Simulation summary

* Ge2 La1 Mg1 Pt1 (I-4m2), Au_Pt, 1 in 5: DFT (LDA) density of states within about 0.4 eV of the Fermi level 0.262 states/eV per atom
* Ba1 Ca1 Ge2 Zn2 (P-3m1): DFT-PBEsol density of states within about 0.4 eV of the Fermi level 0.271 states/eV per atom
* In3Sn3Se8 (R-3m), Te substituting for Se (next to 1 In and 3 Sn), 1 in 16: DFT-PBEsol density of states within about 0.4 eV of the Fermi level 0.401 states/eV per atom
* rock-salt TiN, Sc_Ti, 12.5% Sc: mBEEF density of states within about 0.4 eV of the Fermi level 0.402 states/eV per atom